DFT results

With r²SCAN+U, we obtain for Mn<sub>3</sub>TeO<sub>6</sub> (No. 148) a net magnetic moment of 0.0 μB per atom.
With HSE06+SOC, we obtain for Mg<sub>6</sub>Ge<sub>2</sub>Si (No. 71) a undoped Seebeck coefficient with scattering by density of states (300 K) of -525 μV/K, a undoped Seebeck coefficient with scattering by density of states (600 K) of -295 μV/K and a undoped Seebeck coefficient with scattering by density of states (900 K) of -205 μV/K.
Calculations on SiSe<sub>2</sub> (No. 14) with r²SCAN+rVV10 and r²SCAN yield an electron Frohlich coupling of 0.499, an electron polaron binding of 23 meV, an electron polaron mass of 0.67 m_e, a hole Frohlich coupling of 0.714, a hole polaron binding of 33 meV and a hole polaron mass of 1.4 m_e.
Calculations on SnCdCu<sub>2</sub>Te<sub>3</sub>Se (No. 8) (calculated at 300 K) with r²SCAN+rVV10 yield a lattice thermal conductivity of 4.2 W/(m K), an isotopically pure lattice thermal conductivity of 4.2 W/(m K), a lattice thermal conductivity in 100 nm grains of 2.2 W/(m K), a lattice thermal diffusivity of 3.0 mm²/s, an isochoric heat capacity of 1.42 MJ/(m³ K) and a heat capacity weighted anharmonic linewidth percent of frequency of 2.3.
Calculations on BaPtTe (barium platinum telluride) (No. 194) (calculated at 300 K) with r²SCAN+rVV10 yield a cubic forces at classical thermal displacements percent of harmonic of 25, a four phonon percent of heat carrying phonons scattering of 10 and a tunnelling percent of conductivity of 3.
Calculations on Zn<sub>4</sub>OS<sub>3</sub> (No. 215) with DFT (r2SCAN) yield a vibrational free energy (50 K) of 43 meV/atom, a vibrational free energy (100 K) of 40 meV/atom, a vibrational free energy (200 K) of 25 meV/atom, a vibrational free energy (298 K) of 1 meV/atom, a vibrational free energy (600 K) of -114 meV/atom and a vibrational free energy (1000 K) of -325 meV/atom.
Calculations on orthorhombic Cs<sub>2</sub>SO<sub>4</sub> with DFT (r2SCAN) yield a mean on site force constant (Cs) of 36 N/m, a mean on site force constant (S) of 1201 N/m and a mean on site force constant (O) of 332 N/m.
Calculations on free holes in Ca<sub>4</sub>SbPO (No. 107) with r²SCAN+SOC yield a Seebeck coefficient at 900 K (doping 1e+18 per cm³) of 634 μV/K, a Seebeck coefficient at 900 K (doping 1e+19 per cm³) of 438 μV/K, a Seebeck coefficient at 900 K (doping 1e+20 per cm³) of 253 μV/K and a Seebeck coefficient at 900 K (doping 1e+21 per cm³) of 113 μV/K.